Calculated properties

## reaction Al(C2H5)(EtCp)* → Al(C2H5)* + (EtCp)* on Al-terminated NiAl(100)
rev-vdW-DF2 results
remark: this method puts whole depositions too far uphill; an adsorbate's ring lies on the surface, and has nearly left its metal
reaction energy (each species adsorbed separately): -1.19 eV

## CH3OH* → CH3* + OH* over Ru(0001) precovered with acetylacetonate at 2.5 nm⁻², 1.59 nm² cell, acac: acetylacetonate
r2SCAN+rVV10//rev-vdW-DF2 results
remark: not checked against measurements
reaction energy (each species adsorbed separately): -1.26 eV

## decomposition of adsorbed W(C2H4)Cl5 to adsorbed WCl5 and adsorbed C2H4 on the W(110) surface
optB88-vdW//rev-vdW-DF2 results
remark: this method puts whole depositions too far uphill
reaction energy (each species adsorbed separately): -3.31 eV

## bond scission of adsorbed IrO(CH2CHCHCH2) that gives Ir(CH2CHCHCH2)* and O* on iridium (100)
optB88-vdW//rev-vdW-DF2 results
remark: this method puts whole depositions too far uphill
reaction energy (each species adsorbed separately): -0.19 eV

## elementary step Ta(CO)2(ad) → Ta(CO)(ad) + CO(ad) on ε-TaN(10-11) terminated by N atoms
r2SCAN+rVV10//rev-vdW-DF2 results
remark: this method puts whole depositions too far uphill
reaction energy (each species adsorbed separately): 0.85 eV

## SiCO glass without hydrogen (carbon content 9 at.%, represented by Si42C10O64), reaction Si-O + HBr → Si-Br + H-O of one molecule with one Si-O bond, mean over 3 typical bonds
rev-vdW-DF2 on r2SCAN+rVV10 geometries results
remark: the same calculation in r2SCAN+rVV10 missed its lab check on reaction energies; the glass is a bond-switching model; at some sites the attacked bond doesn't fully break
reaction energy (from the free gas and the empty glass, negative if favourable): 1.44 eV

## amorphous SiO2 surface bearing 4.1 OH groups per nm², reaction O-H* + O-SnCl3* → (O)2SnCl2* + HCl (later ligand exchange; following O-H* + SnCl4 → O-SnCl3* + HCl; the grafted Sn is bonded to one O and one OH of the surface), 1.45 nm² cell
ωB97M-V//r2SCAN+rVV10 results
remark: not checked against measurements; one patch of a glass that a learned potential made
reaction energy (to the separated products): 0.93 eV
reaction energy (to the adsorbed products, before desorption): 0.59 eV
desorption energy of the gaseous product: 0.34 eV

## the reaction AlH2(dmap)* → AlH2* + dmap* on Al-terminated Ni2Al3(10-11), dmap: 1-dimethylamino-2-propoxide
r2SCAN+rVV10//rev-vdW-DF2 results
remark: this method puts whole depositions too far uphill
reaction energy (each species adsorbed separately): 0.37 eV

## H loss from SiHN(CH2CH(CH3)(O))(CH3)2* to give SiN(CH2CH(CH3)(O))(CH3)2* + H* on the Ni(111) facet
optB88-vdW//rev-vdW-DF2 results
remark: not checked against measurements
reaction energy (each species adsorbed separately): -0.19 eV

## amorphous Y2Si2O7, reaction Si-O + NH3 → Si-NH2 + H-O of one molecule with one Si-O bond, at one 1.64 Å bond picked as typical, with the attacked Si bonded to 4 O, and the leaving O to 2 Si and 1 Y at angles of 101° and 121° to the bond
PBE0-D3(BJ) on r2SCAN+rVV10 geometries results
remark: the same calculation in r2SCAN+rVV10 missed its lab check on reaction energies; a learned potential made the glass; other bonds change too; the search is unsure in glasses with a metal; includes a lasting rearrangement of the glass
reaction energy (from the free gas and the empty glass, negative if favourable): 1.26 eV

## reaction TiCpCl2* → TiCpCl* + Cl* on Si/Ti-terminated C54-TiSi2(131) (axes a < b < c)
rev-vdW-DF2 results
remark: this method puts whole depositions too far uphill
reaction energy (each species adsorbed separately): -0.24 eV

## surface reaction SiHCl3* → SiHCl2* + Cl* over CoSi(100) (Co/Si termination) at a Me-amd coverage of 3.2 per nm², 1.56 nm² cell, Me-amd: N,N'-dimethylacetamidinate
optB88-vdW//rev-vdW-DF2 results
remark: not checked against measurements; the layer rearranges into a lower form than its reference; the layer has a lower arrangement that the search missed
reaction energy (each species adsorbed separately): -0.52 eV